Compound, Symmetry, Case, Method, Lowest optical phonon at the zone centre (negative if imaginary) [cm⁻¹]
SnGe5S3Te3, Cm, -, PET-OMat-S (machine-learned potential), 38.06
PdRuAs, F-43m, -, hybrid DFT (HSE06), 221.2
Zn4Pd7NiHf4, P-43m, -, MACE-MPA-0 (machine-learned potential), 15.76
AuPtCa2, Amm2, uniaxial strain ε = +2.4% along [100], DFT-PBEsol, 68.09
ScNi2Sb, Fm-3m, -, SevenNet-0 (machine-learned potential), 82.28
C18H8N4O2, P21/c, at 4 GPa, r2SCAN+D3(BJ), 44.42
Pd2NiSb4, R-3m, -, DFT-PBEsol, 48.44
ScZn2PN4, I-4, -, MACE-MPA-0 (machine-learned potential), 144.3